First-principles data

substitutional Cu on the Sc site at the Σ5 (210)[001] symmetric tilt grain boundary in L1₂-ordered Al3Sc, one impurity atom per 1.12 nm²
functional: RPBE
remark: not checked against measurements
Rice-Wang change in the work of separation per solute atom (negative if embrittling) (solute at its most stable site on either fracture surface): 0.12 eV

Ti at the Σ11 (113)[1-10] symmetric tilt grain boundary in fcc Cu, one solute atom per 0.85 nm²
functional: r2SCAN
remark: only its sign was checked against measurements
Rice-Wang change in the work of separation per solute atom (negative if embrittling) (solute left where the cleavage finds it): 0.47 eV
change in the work of separation per area (solute left where the cleavage finds it): 0.09 J/m²

solute O at the coherent Rh(111)/Ru(0001) heterointerface, 0.75 nm² of interface per solute atom, supercell with 1:1 surface cells, rotation angle 0°, in-plane strains in Ru of -0.6% and -0.6%
functional: PBEsol
remark: the same calculation in r2SCAN missed its lab check; an idealized interface, with no sites tried inside the Ru; the conductor would break within itself first
Rice-Wang change in the work of separation per solute atom (negative if embrittling) (solute on the Ru fracture surface): -4.16 eV

Bi segregated at the Σ9 (221)[1-10] symmetric tilt grain boundary in fcc Al, one impurity atom per 0.96 nm²
functional: PBEsol
remark: only its sign in r2SCAN was checked against measurements
Rice-Wang change in the work of separation per solute atom (negative if embrittling) (solute at its most stable site on either fracture surface): -1.40 eV

As substituting for Si at the (131) twin boundary in C54 TiSi2, one solute atom per 0.73 nm², with a the shortest axis and c the longest
functional: PBEsol
remark: not checked against measurements
Rice-Wang change in the work of separation per solute atom (negative if embrittling) (solute at its most stable site on either fracture surface): -0.71 eV

Si-site Cl at the coherently matched interface of TiSi2(001) (C54 structure) with SiO2(0001) (α-quartz, O termination), one solute in every 0.59 nm², 1:1 surface cells coincident, 0.1° twist, SiO2 lattice strained by -2.9% and -3.4%, axes ordered from a (shortest) to c (longest)
functional: RPBE
remark: the same calculation in r2SCAN missed its lab check; an idealized interface, with no sites tried inside the SiO2; the fracture surfaces are metastable; the host has moments that may be an artifact; the conductor would break within itself first; the bare oxygen-rich face may have a lower form
Rice-Wang change in the work of separation per solute atom (negative if embrittling) (solute on the TiSi2 fracture surface): -1.88 eV

phosphorus at the Σ5 (001) twist grain boundary in body-centered cubic molybdenum, one impurity atom per 0.99 nm²
functional: PBEsol
remark: only its sign in r2SCAN was checked against measurements
Rice-Wang change in the work of separation per solute atom (negative if embrittling) (solute left where the cleavage finds it): -0.94 eV

Si at the hcp Ru Σ7 (21-30)[0001] symmetric tilt GB, one impurity atom per 0.61 nm²
functional: RPBE
remark: only its sign in r2SCAN was checked against measurements; the host has moments that may be an artifact
Rice-Wang change in the work of separation per solute atom (negative if embrittling) (solute at its most stable site on either fracture surface): -0.52 eV

Cl-for-Sc substitution at the CSL interface of Al3Sc(111) and N-terminated TiN(111), one solute per 0.87 nm² of interface, lattice-matched at 1:4 surface cells with a 0° twist, mismatch strain of -3.4% and -3.4% taken up by TiN
functional: r2SCAN
remark: this method missed its lab check; an idealized interface, with no sites tried inside the TiN; the conductor would break within itself first
Rice-Wang change in the work of separation per solute atom (negative if embrittling) (solute on the Al3Sc fracture surface): -2.02 eV
change in the work of separation per area (solute on the Al3Sc fracture surface): -0.37 J/m²

Si substituting for Al at the Σ7 (321)[-111] symmetric tilt grain boundary in CsCl-type NiAl, one impurity atom per 0.92 nm²
functional: PBEsol
remark: not checked against measurements
Rice-Wang change in the work of separation per solute atom (negative if embrittling) (solute left where the cleavage finds it): 0.21 eV

interstitial C at the coincidence interface of RhAl(110) with O-terminated α-quartz SiO2(0001), one solute per 1.25 nm² of interface, lattice-matched at 10:6 surface cells with a 0° twist, mismatch strain of 0.9% and -1.1% taken up by SiO2
functional: RPBE
remark: the same calculation in r2SCAN missed its lab check; an idealized interface, with no sites tried inside the SiO2; the partner has distorted; the conductor would break within itself first; the fracture surfaces are metastable; the bare oxygen-rich face may have a lower form
Rice-Wang change in the work of separation per solute atom (negative if embrittling) (solute on the RhAl fracture surface): 0.15 eV

Ru at the Σ3 (111)[1-10] symmetric tilt grain boundary in fcc Rh, one solute atom per 0.75 nm²
functional: r2SCAN
remark: only its sign was checked against measurements; the host has moments that may be an artifact
Rice-Wang change in the work of separation per solute atom (negative if embrittling) (solute at its most stable site on either fracture surface): -0.07 eV
change in the work of separation per area (solute at its most stable site on either fracture surface): -0.01 J/m²